Simulation summary

With PBE, we obtain for t-hafnia (remark: doubtful: it includes the strain energy of another functional's geometry) a ΔE relative to Pca21 of 23.79 meV/atom.